Calculated properties

harmonic transition-state theory on r2SCAN+rVV10//rev-vdW-DF2 run on the reaction N2* → 2 N* on Mo(110) precovered with 12.5 NH per nm², 1.12 nm² cell (remark: the same calculation in rev-vdW-DF2 missed its lab check on clean surfaces' barriers; the layer rearranges into a higher form than its reference, and a lower one may exist) finished: log10 of the forward rate constant in s⁻¹ (200 °C) = 1.0, log10 of the forward rate constant in s⁻¹ (300 °C) = 2.9, log10 of the forward rate constant in s⁻¹ (400 °C) = 4.3, log10 of the backward rate constant in s⁻¹ (300 °C, per site at unit coverages) = -13.4, log10 of the reaction probability per collision from the gas (300 °C, if the layer doesn't block it) = -7.6
harmonic transition-state theory on optB88-vdW//rev-vdW-DF2 run on decomposition of adsorbed CCHCHCCHCC to adsorbed CHCHC and adsorbed CCHCC on the Ru(10-15) surface (remark: the same calculation in rev-vdW-DF2 missed its lab check on barriers) finished: log10 of the forward rate constant in s⁻¹ (200 °C) = 0.2, log10 of the forward rate constant in s⁻¹ (300 °C) = 2.5, log10 of the forward rate constant in s⁻¹ (400 °C) = 4.1, log10 of the backward rate constant in s⁻¹ (300 °C, per site at unit coverages) = 2.7